Calculated properties

amorphous phase of In-Ga-Zn-O with 2:1:2 cation stoichiometry, In atom (neighbours O at 1.99, 2.02, 2.10 and 2.10 Å; nearest metal Zn at 3.17 Å; 3.18 Å from the defect) at interstitial H (charge 0; as H on metal; nearest metals Zn at 1.7 Å, Zn at 2.8 Å, Ga at 2.9 Å, In at 3.2 Å and In at 3.3 Å) | LAK on r2SCAN geometries (remark: a learned potential made the glass; the structure isn't a minimum in HSE06; this form is never the stable one in HSE06) | s contribution to the local spin moment in the PAW sphere: -0.001 electrons | α minus β p-electron population in the atom's PAW sphere: -0.001 electrons | d spin density integrated over the atom's PAW sphere: 0.000 electrons
uncovered (111) face of iridium, surface Ir atom (bonded to 9 Ir, and to Sn of the adsorbate; level with the adsorbate-free surface's top heavy atom; one of 2 alike) beside intact adsorbed Sn(NMe2)4, adsorbate coverage of 0.98 per nm² | r2SCAN+rVV10 (remark: partly dissociated, with a bond stretched by over 18%; at best metastable, as a reacted form is lower) | shortest Ir–Ir bond: 2.69 Å | longest Ir–Ir bond length: 2.76 Å | d(Ir–Sn_ads): 2.77 Å
non-crystalline AlN, reaction Al-N + H2 → Al-H + H-N of one molecule with one Al-N bond, at one 1.97 Å bond picked as typical, with the attacked Al bonded to 4 N, and the leaving N to 4 Al at angles of 89°, 107° and 112° to the bond, with the molecule beside it, before it reacts | r2SCAN+rVV10 (remark: a learned potential made the glass) | Bader atomic charge Q of the attacked aluminum centre: 2.41 e | QTAIM charge of the leaving N atom: -2.38 e | net Bader charge on the reacting molecule's attacking H: -0.03 e | Bader charge q(H) of the transferred atom: -0.08 e
a free-standing (111) film of 5 cation layers cut from non-polar orthorhombic (Pbcn) ZrO2, indexed on a 5.0 × 5.6 × 5.2 Å cell, with 4 H2O taken up on each face per 48 Å² cell | one-shot HSE06 on r2SCAN+rVV10 orbitals and geometries (remark: not checked against measurements; the Pbcn crystal isn't quite a minimum; some molecules are loosely bound and turn easily; sensitive to the arrangement of H) | ionization energy shift with respect to the bare film (referenced to the bulk band edge, average of both faces): -0.34 eV
gas-phase reaction Zn(NEt2)2 → ZnH(NEt2) + EtN=CHMe | PBE0-D3(BJ) | magnitude of the imaginary frequency at the transition state: 674 cm⁻¹ | transition-state C-H bond length (bond being broken): 1.613 Å | transition-state Zn-N bond length (bond being broken): 2.042 Å | transition-state Zn-H bond length (bond being formed): 1.678 Å
interstitial proton bonded to oxygen at a (11-20)-oriented 180° domain wall of wurtzite ZnO, armchair inversion domain wall, charge state q = +1, areal defect density 1/(116 Å²), flat-wall motion | PBEsol on r2SCAN+rVV10 geometries (remark: not checked against measurements; the defect partly reverses its neighbours; uncorrected for its images' field, which can attract the wall) | activation energy for the domain wall to step through the defect (easier direction): 0.830 eV | energy barrier for the domain wall to step through the defect in the harder direction: 0.830 eV | overall energy barrier for the domain wall to pass the defect, easier direction: 1.292 eV | overall migration barrier of the domain wall past the defect in the harder direction: 1.293 eV
quartz (silica) (P3221), Ag(Si), charge 0, spin 1/2, about C2 symmetry, nucleus: O with 2 Si at 1.61 Å, 2.57 Å from the atom with the most spin, mean of 2 alike | HSE06 hybrid DFT (remark: HSE06, which gave the structure, may spread the hole too far) | ¹⁷O isotropic hyperfine coupling constant: -9.79 MHz | anisotropic ¹⁷O hyperfine coupling constant b (A∥ = a + 2b): -3.55 MHz | ¹⁷O quadrupolar coupling constant CQ: -5.45 MHz | EFG asymmetry (Vxx − Vyy)/Vzz: 0.19 | net unpaired spin inside the atomic Voronoi polyhedron: 0.019 electrons | atomic s spin population ρs (PAW sphere): 0.001 electrons
amorphous In-Ga-Zn oxide (In:Ga:Zn = 4:1:1), O atom (bonded to 1 In, 2 Ga and 1 Zn at 1.87 to 2.23 Å), defect-free, quenched sample 1 | LAK on r2SCAN geometries (remark: such values missed their lab check; a learned potential made the glass) | C_Q (e²qQ/h) of ¹⁷O: 3.07 MHz
polar o-HfO2 with 6.25% of the cations replaced by La and 1.56% of the O sites left vacant as compensation, (001) film, equibiaxial strain +1%, one SQS realization, cell contents Hf30La2O63 | GGA-PBEsol (remark: not checked against measurements) | a-axis lattice constant: 5.312 Å | cell length b: 5.094 Å | lattice parameter c: 5.057 Å
formation of Sc(SiCl3)Cl2 from ScCl3 and SiCl2 via gas-phase insertion | ωB97X-D3(BJ) | length of the reacting Sc–Cl bond in the first reactant: 2.27 Å | MBO(Sc–Cl) for the reacting bond in the first reactant: 1.09 | Hirshfeld atomic charge on scandium in reactant 1: 0.70 e
tetragonal (P42/nmc) ZrO2 with Al on 12.5% of the cation sites, Ti on 6.25% of the cation sites and compensating vacancies on 3.12% of the O sites, stress-free, one quasi-random Zr26Al4Ti2O62 cell | HSE06 on r2SCAN+rVV10 geometries (remark: not checked against measurements) | HOMO energy relative to the polar Pca2_1 phase, anion-aligned: -0.16 eV | E_CBM − E_CBM(polar Pca21 phase), aligned at the anions: 0.21 eV
β-phase Si3N4 (0001) surface with areal densities of 6.0 NH2/nm² and 6.0 NH/nm², band of the symmetric C-H stretch of CH3 bonded to N (4 modes per cell) at the reacting site after the step N-H* + Hf(NMe2)4 → N-Hf(NMe2)3* + HNMe2, 1.5 nm² supercell | r2SCAN+rVV10 (remark: not checked against measurements; the product may have lower forms) | IR intensity per cell from the dynamic dipole normal to the surface: 79 km/mol
4H-SiC (P63mc), F on C's site next to P on Si's site, 4H polytype, charge +1, spin 1/2, on the hexagonal site of Si and the quasi-cubic site of C, about C1 symmetry | DD-PBE0 on HSE06 geometries | net unpaired spin on all carbon atoms combined: 0.22 electrons | net unpaired spin on all fluorine atoms combined: 0.07 electrons | net unpaired spin on all phosphorus atoms combined: 0.09 electrons | net unpaired spin on all silicon atoms combined: 0.62 electrons
V–Ru pair (neutral atoms, isolated), spin-polarized (unrestricted), lowest state found | scalar-relativistic r2SCAN | number of unpaired electrons (nα − nβ) at r = 0.25 Å: 1 | number of unpaired electrons (nα − nβ) at r = 0.3 Å: 1 | number of unpaired electrons (nα − nβ) at r = 0.35 Å: 1 | number of unpaired electrons (nα − nβ) at r = 0.4 Å: 1 | number of unpaired electrons (nα − nβ) at r = 0.45 Å: 1 | number of unpaired electrons (nα − nβ) at r = 0.5 Å: 3
layered hexagonal phase of GaN with a boron cation fraction of 8.33%, constrained to stay flat, in-plane lattice fixed to that of wurtzite (0001) at +2% biaxial strain, one Ga44B4N48 special quasirandom structure | HSE06 on r2SCAN+rVV10 geometries (remark: this method missed its lab check) | calculated E_gap (counting any defect levels): 3.30 eV
gaseous BMe2(NSi2H6), name: (disilylamino)dimethylborane | CCSD(T)//ωB97X-D3(BJ) (remark: not checked against measurements) | IE_ad: 9.04 eV
the reaction CHCNCH* → CHCNC* + H* on Al/Ir-terminated IrAl(110) | r2SCAN+rVV10//rev-vdW-DF2 (remark: the same calculation in rev-vdW-DF2 missed its lab check) | activation energy from the adsorbed reactant: 1.27 eV
gas-phase dissociative electron attachment e⁻ + SbCl2(NMe2) → SbCl(NMe2)⁻ + Cl | B2GP-PLYP-D3(BJ)//ωB97X-D3(BJ) (remark: not checked against measurements) | thermochemical onset at 0 K: 1.97 eV
*AlH2I → *AlH2 + *I on theta-CuAl2(001) (Al-terminated) | optB88-vdW//rev-vdW-DF2 (remark: this method puts whole depositions too far uphill) | ΔE of reaction with adsorbates at infinite separation: -0.04 eV
surface-bound Al(CH3)ClI on aluminum-terminated Al3Ta(110) | rev-vdW-DF2 (remark: this method missed its lab check on binding energies) | Gibbs free energy change on adsorption (harmonic) at 200 °C and 10 Pa: -0.73 eV | Gibbs free energy change on adsorption (harmonic) at 300 °C and 10 Pa: -0.45 eV | Gibbs free energy change on adsorption (harmonic) at 400 °C and 10 Pa: -0.18 eV
wurtzite AlN with Sc on 25% of the cation sites, (0001) film at -3% biaxial strain, one quasi-random Al36Sc12N48 cell, single domain | DFT-LDA (remark: not checked against measurements) | piezoelectric strain coefficient d33,f of a clamped thin film, normal to the film plane: 4.83 pm/V
gas-phase dissociative ionization e⁻ + C6F5 → C6F4⁺ (SMILES Fc1c#cc(F)c(F)c1F) + F + 2 e⁻, parent molecule: pentafluorophenyl radical | B2GP-PLYP-D3(BJ)//ωB97X-D3(BJ) (remark: not checked against measurements) | thermochemical onset at 0 K: 13.54 eV
amorphous phase of In-Ga-Zn-O with 1:1:4 cation stoichiometry, Zn atom (bonded to 4 O; 2.79 Å from the defect) at interstitial H (charge -1; as H on metal; nearest metals Zn at 1.6 Å, Zn at 1.9 Å, Zn at 2.6 Å, Zn at 2.8 Å and Zn at 2.9 Å) | r2SCAN meta-GGA (remark: not checked against measurements; a learned potential made the glass; usually not the lowest form at this charge; includes a lasting rearrangement of the glass; without the cell's charged background, about 0.2 eV higher per unit of positive charge; with the core hole its sign may differ) | initial-state Zn 1s core-level shift (CLS) from the mean Zn binding energy in the defect-free film: 0.17 eV | initial-state Zn 1s core-level shift (CLS) from the same atom's binding energy in the pristine structure: -0.01 eV
gaseous TiF(NMe2)⁻, doublet, anion of: (dimethylamido)fluorotitanium | B2GP-PLYP-D3(BJ)//ωB97X-D3(BJ) (remark: spin-contaminated) | electronic spin-state splitting E_quartet − E_doublet: 0.31 eV